At the PBEsol level, hexagonal CdSe (10-10) (film thickness 11.2 Å) shows a surface energy of 0.30 J/m².

At the TPSS level, tin substituting for titanium (SnTi) in titanium nitride TiN (substitution level 1/16) shows a near-Fermi-level density of states (DOS, window half-width ≈ 0.4 eV) of 0.378 states/eV per atom.

At the PBE level, Ba3SrZr4O12 (Pm) shows a density of 5.896 g/cc, an average distance from each atom to its closest neighbor of 2.237 angstrom, a lattice parameter along the a axis of 5.952 angstrom, a cell length b of 8.389 angstrom, a cell parameter along the c axis of 5.958 angstrom and a β angle of the conventional unit cell of 90.33 deg.

At the PBE level, Li2Al2Se3S (Pm) shows a density of 3.036 g/cc, an average distance from each atom to its closest neighbor of 2.323 angstrom, a lattice parameter along the a axis of 6.873 angstrom, a cell length b of 3.971 angstrom, a cell parameter along the c axis of 7.127 angstrom and a β angle of the conventional unit cell of 108.7 deg.

According to r²SCAN, ordered Ga0.4Al0.6As (11-20) (Cm) (film thickness 6.0 Å) has an ionisation energy of 5.50 eV.

According to PBE, a neutral molybdenum-site vacancy (VMo) in molybdenum ruthenium iridium oxide Mo2RuIrO8 (Cmmm) (24-atom supercell) has an average outward displacement of the defect's nearest neighbors of 0.145 angstrom and a largest host-atom relaxation distance of 0.368 angstrom.

At the PBE level, Na3Cl2Br (11-20) (P-6m2) (film thickness 8.0 Å) shows a surface energy of 0.22 J/m².

At the LDA level, the (11-20) surface of Ni2Al5 (R-3m) (7.0 Å film) shows a surface energy of 1.52 J/m².